Simulation summary

When Mg2Ge2PBi2As (C2) is calculated with r²SCAN, the energy of mixing from Mg2Ge2PAs3 and Mg2Ge2PBi3 in the C2 structure is 33.17 meV/atom.